With transition-state theory on optB88-vdW//r²SCAN+rVV10 (no better than guessing on published processes), we obtain for the initial uptake of tricarbonyl(trimethylenemethane)ruthenium after the inhibitor butanal (100 Pa; a layer with a one-molecule gap in each cell wherever it stays) on clean Ru(0001) vs. β-Si₃N₄(0001) (6.0 OH/nm², 6.0 NH/nm²) (precursor partial pressure 10 Pa) (remark: r2SCAN+rVV10 missed its lab check on sticking probabilities; first steps on ideal surfaces, not a film's selectivity; the limits are for a further step that takes 1 s or no time; the slab has a lower form; this approach missed its lab check on selectivity; uptake on Ru(0001) is rough; uptake on hydroxylated Si3N4 may be too low) a lower bound on log₁₀(r_Ru(0001)/r_Si₃N₄) for hydroxylated Si₃N₄ at 250 °C of 7.2, a lower bound on log₁₀(r_Ru(0001)/r_Si₃N₄) for hydroxylated Si₃N₄ at 350 °C of 6.2, an upper limit of log10 of the uptake rate on Ru(0001) over that on hydroxylated Si₃N₄ at 250 °C of 8.4 and an upper limit of log10 of the uptake rate on Ru(0001) over that on hydroxylated Si₃N₄ at 350 °C of 8.3.